Simulation summary

## (100)-oriented HfCo<sub>2</sub>Si<sub>2</sub> surface [I4/mmm, No. 139], 3.7-Å-thick slab
DFT (PBE) results
remark: doubtful: it includes the strain energy of another functional's geometry
surface energy σ: 2.31 J/m2

## MoRu [Pm-3m], (110) surface, 6.6 Å film
r²SCAN+D3(BJ)-ATM results
remark: doubtful
surface energy σ: 2.51 J/m2